DFT results

r²SCAN gives the trigonal GaAlNAs(11-20) surface (No. 156) (7.2 Å thick film) an ionisation energy of 5.25 eV.